First-principles data

crystal	case	method	bond order (Wiberg) of the Hf–N linkage to the departing fragment	intrinsic atomic orbital partial charge on the central hafnium atom [e]	IAO charge on the leaving N [e]	WBI of the forming Hf–O bond
first transition state in the aqueous cleavage of the Hf-N bond of HfF3-NHHf(OH)3 (a cluster model of the oxidised surface of a nitride of Hf) by H2O2 (keeping its O-O bond)	3 further explicit waters, etchant at 1 mol/L, a path on which the metal first binds the new group; at this point: Hf-O forms	ωB97M-V/SMD//B3LYP-D4	0.54	1.92	-0.99	0.08